Pt2Ge5 in C2/c / r2SCAN / Vzz(Pt): -5.88 ×10²¹ V/m² / EFG asymmetry (Pt): 0.84
LaIrSb2 in Cmmm / r²SCAN+rVV10 / Vzz(La): 3.12 ×10²¹ V/m² / EFG asymmetry (La): 0.32 / magnitude of the La quadrupole coupling constant: 15.6 MHz / highest NQR transition frequency for La: 3.30 MHz / Vzz(Ir): 37.2 ×10²¹ V/m² / EFG asymmetry (Ir): 0.40
K4Au2BiAs in Amm2 / r²SCAN+rVV10 / Vzz(Au): -46.6 ×10²¹ V/m² / EFG asymmetry (Au): 0.09 / magnitude of the Au quadrupole coupling constant: 617 MHz / highest NQR transition frequency for Au: 309 MHz
CaTiIr2Si in I-4m2 / r2SCAN / Vzz(Ir): -32.5 ×10²¹ V/m² / EFG asymmetry (Ir): 0.69 / magnitude of the Ir quadrupole coupling constant: 642 MHz / highest NQR transition frequency for Ir: 345 MHz
Zr3CuAu2Al3 in P-62m / r2SCAN / Vzz(Au): -20.4 ×10²¹ V/m² / EFG asymmetry (Au): 0.00 / magnitude of the Au quadrupole coupling constant: 269 MHz / highest NQR transition frequency for Au: 135 MHz
Zr2AuAl2 in C2/m / r2SCAN / Vzz(Au): 17.6 ×10²¹ V/m² / EFG asymmetry (Au): 0.29 / magnitude of the Au quadrupole coupling constant: 233 MHz / highest NQR transition frequency for Au: 118 MHz
La2IrSn4 in Amm2 / r2SCAN / Vzz(Ir): -4.32 ×10²¹ V/m² / EFG asymmetry (Ir): 0.52 / magnitude of the Ir quadrupole coupling constant: 85.2 MHz / highest NQR transition frequency for Ir: 44.5 MHz
ZrAgAu in P21/m / r2SCAN / Vzz(Au): -5.11 ×10²¹ V/m² / EFG asymmetry (Au): 0.75 / magnitude of the Au quadrupole coupling constant: 67.6 MHz / highest NQR transition frequency for Au: 36.8 MHz